Computed values

Q: What does MACE-MPA-0 (machine-learned potential) give for a S_N center (site 4 of 4) in YSc6N7 (space group #71) (1 in 14)?
A: The energy of substitution is 0.5 eV.

Q: What does optB88-vdW give for a Fe_Pt^0 center (next to 6 Fe, 2 Ni and 4 Pt) in Fe5Pt6Ni (space group #65) (36-atom cell, from the pure elements) (remark: doubtful: it includes the strain energy of another functional's geometry)?
A: The formation energy E_f is 0.5 eV.

Task: estimate the AM05 result for the (110) surface of SrMoF6 (space group I4/m) (13.0 Å film).
Answer: magnetization M 0.2 μB/atom

Task: estimate the PBEsol result for a neutral Ga-on-In antisite (site 1 of 2) in In2Ga4BP7 (space group Cm) (28-atom cell, from the pure elements) (remark: doubtful: it relaxed to a cell whose proportions differ from the given one's by over 8%).
Answer: formation energy E_f -0.5 eV

Q: What does HSE06 give for ordered In0.25Ga0.75As0.75Sb0.25 (space group #156)?
A: The calculated energy of the lowest unoccupied state relative to the highest occupied state is 0.175 eV.

Task: estimate the rVV10 result for GeTe2 (space group #164).
Answer: DOS within ~0.4 eV of EF 0.664 states/eV per atom

Q: What does MACE-MPA-0 (machine-learned potential) give for a Pb_Bi center in CsBiO2 (space group #15) (1 in 8)?
A: The energy of substitution is 0.9 eV.

Task: estimate the HSE06 result for CoIn2 (100) (space group #70) (3.9 Å film).
Answer: workfunction 4.1 eV

Task: estimate the vdW-DF3-opt1 result for SrPbBaBN3 (space group #139) (remark: doubtful: the cell and its end members may not have kept one structure).
Answer: ΔH_mix relative to Sr2BaBN3 (P4/mmm) and Pb2BaBN3 (P4/mmm) -32.10 meV atom⁻¹

Task: estimate the HSE06 result for ordered In0.5Ga0.5As0.5Sb0.5 (010) (space group #8) (8.6 Å film).
Answer: calculated direct band gap 1.547 eV

Q: What does SevenNet-0 (machine-learned potential) give for Zr12C6As2PSe3 (space group #189)?
A: The polycrystalline transverse sound velocity is 3.267 km/s and the θD from the mean sound velocity is 425.9 K.

Q: What does HSE06 give for HfTaW2Si2 (110) (space group #42) (6.5 Å film)?
A: The calculated energy gap is 0.0 eV.

Task: estimate the HSE06 result for ordered Cs0.2Rb0.8F (010) (space group #12) (8.0 Å film).
Answer: ionization potential (IP) 6.6 eV

Q: What does HSE06 give for a Vac_In^0 center (site 2 of 5) in In5AlAs3Sb3 (space group #6) (24-atom cell)?
A: The calculated largest energy gap near the Fermi level is 0.281 eV and the calculated energy of the lowest unoccupied state relative to the highest occupied state is 0.000 eV.

Q: What does HSE06 give for LaPbO2Cl (space group P21/m)?
A: The average volume per atom is 23 Å^3/atom.

Q: What does HSE12 give for a Sn_Sb center (10-fold site) in RbKAuSb (space group #38) (1 in 8)?
A: The calculated energy of the lowest unoccupied state relative to the highest occupied state is 0.715 eV, the net μ_spin per cell is 1 μ_B and the maximum spin magnetic moment on a single atom is 0.187 μ_B.

Task: estimate the HSE06 result for the (110) surface of TaPtZn2 (space group P4mm) (6.0 Å film).
Answer: workfunction 4.5 eV

Task: estimate the HSE06+D3 result for an ultrathin sheet of InBr3 (space group #12) (3 layers).
Answer: electron affinity (EA) 4.1 eV

Q: What does r²SCAN give for an ultrathin sheet of BiSbTe3?
A: The hole conductivity effective mass (directional harmonic mean) is 0.408 m_0.

Task: estimate the PET-OMAD-S (machine-learned potential) result for a Vac_Si^0 center in ScNbSi (space group #139) (30-atom cell, from the pure elements).
Answer: formation energy E_f 3.4 eV

Q: What does r2SCAN+rVV10 give for a Cu_Co center in natrochalcite-type NaH3Co2Mo2O10 (1 in 4)?
A: The energy of substitution is 1.0 eV.

Q: What does r²SCAN give for TiTeSe4O12 (space group #2)?
A: The median of the optical transition energies is 6.375 eV.

Task: estimate the r2SCAN+D3(BJ)-ATM+SOC result for MgZn6Ga2 (space group #71).
Answer: DOS within ~0.4 eV of EF 0.317 states/eV per atom

Q: What does PBEsol give for ZrTi3Co2Ge2 (space group Pm) (remark: doubtful: the cell and its end members may not have kept one structure)?
A: The ΔH_mix relative to Zr2CoGe (Pmc21) and Ti2CoGe (Pmc21) is -3.499 meV atom⁻¹.